First-principles data

crystal  symmetry  system  method  result
LaOBr  -  (101)-oriented film, about 14 Å thick, with Bi for the outermost La  HSE06  E_vac − E_CBM 2.73 eV
Si2Se  Cmcm  sheet, 3 layers  r²SCAN+rVV10  cleavage energy 0.30 J/m2